At the r2SCAN meta-GGA level, Y4Co2In5 (P2/m) shows an atomic volume of 24 Å³/atom. At the r2SCAN meta-GGA level, monoclinic CdNa4Ge2Se6 (C2, No. 5) shows an atomic volume of 25 Å³/atom. According to r2SCAN meta-GGA, monoclinic PbLi10Si2O10 (C2/m, No. 12) has an atomic volume of 10 Å³/atom. At the r2SCAN meta-GGA level, monoclinic ScTa3Mn8 intermetallic (Cm, No. 8) shows an atomic volume of 15 Å³/atom. According to r2SCAN+rVV10, trigonal NaSrSmCl6 (sodium strontium samarium chloride) (P-31c, No. 163) has an atomic volume of 29 Å³/atom. According to r2SCAN meta-GGA, monoclinic ordered Ba1.5Ca3.5Ga2 (C2/m, No. 12) has an atomic volume of 36 Å³/atom. According to r2SCAN+rVV10, Cs2LiHSe (Amm2) has an atomic volume of 32 Å³/atom. According to r2SCAN meta-GGA, tetragonal BaAu4Ga4 intermetallic (P42/nmc, No. 137) has an atomic volume of 21 Å³/atom.